Computed values

Within r2SCAN meta-GGA, an extra Tl atom in porous OSG (SiCOH) with CH3:Si = 2:3 (charge +2 e, most stable site in each amorphous cell, cell-averaged) (remark: the glass is a bond-switching model) is found to have a Bader charge of Tl of 0.84 e and a net spin moment of 1 μB.